Calculated properties

HSE06 gives rhombohedral KSbTe2 (space group R3m) a volume of 35.7 Å^3/atom.

MACE-MPA-0 (machine-learned potential) gives trigonal PdPtSb2 (space group P-3m1) a volume of 21.3 Å^3/atom.

PET-MAD-S 1.6 (machine-learned potential) gives orthorhombic Cu2GeS2Se (space group Imm2) a volume of 19.4 Å^3/atom.

r2SCAN gives orthorhombic BiGaInN (space group Pmn2_1) a volume of 22.3 Å^3/atom.

HISS+SOC gives rhombohedral GaLaNiPt (space group R3m) a volume of 19.6 Å^3/atom.

rev-vdW-DF2 gives LaRuSn (space group P4/nmm) a volume of 25.6 Å^3/atom.

r2SCAN predicts that KBC (space group P63/mmc) has a volume of 11.6 Å^3/atom.

PBEsol gives BaWO4 (space group P21/m) a volume of 14.5 Å^3/atom.

PBEsol gives MgZnSe2 (space group P-4m2) (3 + 3 superlattice) a volume of 24.2 Å^3/atom.

MACE-MPA-0+D3(BJ) (machine-learned potential) predicts that rhombohedral Al5As4In2P3 (space group R3m) has a volume of 23.2 Å^3/atom.

r2SCAN predicts that orthorhombic AuIrPtTi (space group Pmmm) has a volume of 15.3 Å^3/atom.

LDA predicts that monoclinic AlB2Ga2N5 (space group Cm) has a volume of 8.6 Å^3/atom.